Computed values

crystal	symmetry	method	remark	ΔEf [eV per atom]
PbSi4O9	C2, monoclinic	LDA	doubtful: it includes the strain energy of another functional's geometry	-2.91
NiTaO4	I-4m2, tetragonal	HSE06	doubtful: a missing or small moment may come from starting with too little spin, or none	-1.92
InAl3BAs5	R3m	optB88-vdW	doubtful: it includes the strain energy of another functional's geometry	-0.22
Cu2HgIn2Se5	Cm, monoclinic	PBEsol	-	-0.36
Ca2In4SO7	R3m, rhombohedral	WC	doubtful: it includes the strain energy of another functional's geometry	-1.88
BaIrPdO6	P312, trigonal	LAK	doubtful: it includes the strain energy of another functional's geometry	-1.36
B3P2N	P3m1, trigonal	r²SCAN+SOC	-	-0.34
HfZr3Ta4N4	I4mm, tetragonal	r2SCAN	-	-1.26
Ag2LiGaF6	Fm-3m, cubic	PBEsol	-	-2.00
Hg3ZnSe3Te	R3m, rhombohedral	PBEsol	-	-0.28
YScGe	P4/nmm	PET-OMat-S (machine-learned potential)	-	-0.74
Co7Cu	Fm-3m, cubic	r2SCAN	-	0.04
Tl2ZnF4	I4/mmm	r2SCAN	-	-2.22
LiTaF6	Fm-3m, cubic	LDA	-	-3.41
Pd7Li	Fm-3m	MACE-MPA-0 (machine-learned potential)	-	-0.15
double perovskite LiLa2RuO6	-	BLYP	not the ground state; doubtful: it includes the strain energy of another functional's geometry	-2.57
MgMo2Au3	P4/mmm	optB88-vdW	doubtful: it includes the strain energy of another functional's geometry	0.03
PBiO5	C2/c, monoclinic	r2SCAN	-	-1.57
La2Cu2GeSn	P-6m2, hexagonal	vdW-DF3-opt2	-	-0.64
ScTa3Ag4	I4mm	r²SCAN+SOC	-	0.17
TaMoCN	Pmn2_1, orthorhombic	mBEEF	doubtful: it includes the strain energy of another functional's geometry	-0.41
CuAg2SnTe4	I-42m, tetragonal	HSE06	doubtful: it includes the strain energy of another functional's geometry	-0.18
Na2Cu2ZrTe4	C2/m, monoclinic	HSE06	-	-0.81
Mg2Cd2Se3Te	Cm	r²SCAN+SOC	-	-0.93
Rb2CdSnBr6	R3, rhombohedral	PBEsol	-	-1.33
ZnZrRuRh	F-43m, cubic	PET-OMat-S (machine-learned potential)	-	-0.53
Cu3VS4	P-43m, cubic	LDA	-	-0.59
TiNbF6	Fm-3m	r2SCAN	-	-3.30
YAgSn2S4	P2/m, monoclinic	LDA	-	-0.91
HfAu5Al4	P4/mmm	optB88-vdW	doubtful: it includes the strain energy of another functional's geometry	-0.35
Na3BiS4	I-42m, tetragonal	PET-OMAD-S (machine-learned potential)	-	-0.61
Hf3ON	R3m, rhombohedral	LDA	-	-2.04